Simulation summary

Calculations on triclinic C$_{12}$H$_{12}$AuClF$_6$N$_3$P in P$\bar{1}$, No. 2 with r2SCAN+rVV10 yield a C 2p orbital occupancy per atom of 2.7, a centroid of the occupied C 2p PDOS (E$_{VBM}$ = 0) of -5.34 eV, a P 3p orbital occupancy per atom of 0.8, a centroid of the occupied P 3p PDOS (E$_{VBM}$ = 0) of -8.04 eV, a Cl 3p orbital occupancy per atom of 5.5 and a centroid of the occupied Cl 3p PDOS (E$_{VBM}$ = 0) of -2.03 eV.
With r2SCAN + SOC, we obtain for monoclinic CsKSnSeS$_2$ in C2/m, No. 12 a hole-band spin splitting of 0.00 meV, a valence-band spin-splitting strength α$_v$ of 0.00 eV Å, an energy separation of the spin-split conduction bands of 0.00 meV and a spin-splitting coefficient α for conduction electrons of 0.00 eV Å.
Calculations on trigonal intermetallic Ti$_3$TaMn$_8$ in P3m1, No. 156 with DFT-r2SCAN yield a max. atomic-sphere spin moment m$_s$ of 2.87 μ_B.
Calculations on RhOF in Pmmn with r2SCAN+rVV10 yield an electron effective mass m* of 0.44 m_e.
With DFT-r2SCAN, we obtain for tetragonal intermetallic CaHfPt in P4/nmm, No. 129 (remark: metallic, and in good metals electrons carry most of the heat) a ratio of bulk modulus to shear modulus of 2.63, a longitudinal sound velocity v$_L$ of 3.50 km s⁻¹, a S-wave velocity V$_S$ of 1.76 km s⁻¹, a Debye sound velocity v$_D$ of 1.97 km s⁻¹, a Debye temperature θ$_D$ of 200 K and an amorphous limit of the lattice thermal conductivity of 0.45 W/mK.
Calculations on monoclinic Zr2CoCuZn in No. 11 with DFT-r2SCAN yield an average Bader charge of Zr of 1.35 e, an average Bader charge of Co of -1.20 e, an average Bader charge of Cu of -1.15 e and an average Bader charge of Zn of -0.34 e.
With DFT-r2SCAN, we obtain for triclinic potassium copper palladium fluoride (KCuPd$_2$F$_8$) in P$\bar{1}$, No. 2 a ΔE$_{hull}$ of 89 meV atom⁻¹, an E$_{coh}$ of 3.44 eV/atom and a crystal density of 4.45 g/cm^3.
Calculations on tetragonal CaGa$_2$SiN$_4$ in I$\bar{4}$2m, No. 121 with DFT-r2SCAN yield an in-plane (ab) hole effective mass of 1.1 m_e and a hole effective mass along the c axis of 1.1 m_e.
With DFT-r2SCAN, we obtain for tetragonal nickel rhodium platinum silicide (Ni$_2$RhPtSi$_2$) in P4mm, No. 99 a reflectivity (450 nm) of 49 %, a reflectivity (550 nm) of 51 %, a reflectivity (633 nm) of 51 % and a reflectivity (650 nm) of 52 %.
With DFT-r2SCAN, we obtain for tetragonal intermetallic ScTi$_2$Pt$_9$ in P4/mmm, No. 123 an interband ε$_2$ averaged over 800–2500 nm of 31.
Calculations on cubic intermetallic HfVZn$_4$ in F$\bar{4}$3m, No. 216 with DFT-r2SCAN yield a computed E$_g$^SOC of 0.00 eV.
With DFT-r2SCAN, we obtain for Sr3LaZn4 in P4/mmm a real part of the dielectric constant at a wavelength of 633 nm of -6.9 and an ε″(633 nm) of 14.
With r2SCAN+U, we obtain for CoFe3Cr2(PO4)6 in R3 an effective density of states in the valence band at 300 K of 7e+20 cm^-3, a splitting between the top valence band and the next same-spin band of 0.00 eV and an energy offset to the valence-band maximum of the other spin channel of 0.02 eV.
Calculations on cubic intermetallic Mg$_{16}$InAl$_{12}$ in I$\bar{4}$3m, No. 217 with DFT-r2SCAN yield an electronic density of states at the Fermi level N(E$_F$) of 0.31 per eV per atom.
Calculations on Ni3Zn in C2/m with DFT-r2SCAN yield a plasma frequency ω$_p$ of 5.68 eV, a √⟨v_F²⟩ of 3.93 ×10⁵ m/s, a ρλ of 7.36 ×10⁻¹⁶ Ω m², a smallest intraband plasma frequency of 5.45 eV, a largest intraband plasma frequency of 6.05 eV and a resistivity–mean free path product along the best axis of 5.70 ×10⁻¹⁶ Ω m².
With DFT-r2SCAN, we obtain for tetragonal scandium hafnium germanide (ScHfGe) in P4/nmm, No. 129 a λ at the reflectance dip of 690 nm and a reflectance at the dip of 45 %.